PBEsol+D3(BJ) run on (100)-oriented tetragonal InAl2AsSb2 surface in I-4m2, film thickness 8.6 Å finished: ionization energy = 4.73 eV
r²SCAN run on FeB-type TiSi in Pnma, (001) surface, 9.9 Å film finished: surface energy = 2.58 J/m2
r²SCAN run on monoclinic SnSiO4 in P2 finished: mean distance from Si to its 4 nearest neighbours = 1.622 Å
LDA run on monoclinic AgAlCl4 in C2/m, 2D form, layer count 1 finished: hole mass (harmonic mean over directions) = 2.165 m_e
LDA run on TiSiS4 in P-4m2 finished: volume = 20.6 Å³/atom
HSE06@PBE run on (001)-oriented trirutile-type MgTa2O6 surface, film thickness 4.6 Å finished: ionization energy = 8.71 eV
GGA-PBE run on rhombohedral Ge5Si9 in R3m, neutral missing Ge atom (VGe) (site 5 of 5), periodic cell with 42 atoms finished: calculated gap between filled and empty levels = 0.000 eV
GGA-PBEsol run on Pb4SnSe4Te in R3m, Br substituting for Se (site 3 of 4), 25% Br finished: lattice constant a = 4.264 Å, lattice constant c = 57.22 Å, mean distance from the doped site to its 6 nearest neighbours = 3.278 Å, change in volume per atom = 3.065 %